With DD-PBE0 on HSE06 geometries, we obtain for C on O's site next to Mg on Hf's site in monoclinic HfO2 (P21/c) (charge -1, spin 1/2, on the O site with 3 Hf at a mean 2.08 Å, about C1 symmetry, nucleus: Hf with 6 O at 1.98 to 2.32 Å and 1 C at 2.47 Å, 2.47 Å from the atom with the most spin) (remark: this charge is never the stable one) a Voronoi spin population of the atom of 0.056 electrons.